DFT results

| Crystal | Symmetry | System | observed | Method | Remark | Result |
|---|---|---|---|---|---|---|
| B3AlNAs3 | P3m1 | - | - | LDA | - | density of states within about 0.2 eV of the Fermi level 0.282 states/eV per atom |
| FeRh3Al2 | P4/mmm | - | - | rSCAN | - | density of states within about 0.2 eV of the Fermi level 0.351 states/eV per atom; spin polarisation near the Fermi level -41.44 %; largest spin moment on one atom 3.516 μB |
| Mn3Sn | Pm-3n | - | Mn3Sn (phase not stated): ordered moment = 3 μB (for Mn, approximate, non-collinear 120 degree order) | WC | not the ground state | density of states within about 0.2 eV of the Fermi level 0.808 states/eV per atom; spin polarisation near the Fermi level -46.01 %; largest spin moment on one atom 3.585 μB |
| V3Co2Pt | P4/mmm | on the lattice of V3Rh2Pt | - | MS-PBEl | - | density of states within about 0.2 eV of the Fermi level 1.168 states/eV per atom |